DFT results

single adsorbed Ir atom on Ir(111) surface-alloyed with Pd to 25% of the top layer
functional: RPBE
remark: not checked against measurements; the added element's arrangement is assumed
hopping diffusion barrier in the easiest direction: 1.263 eV
barrier for exchange with a surface atom: 1.298 eV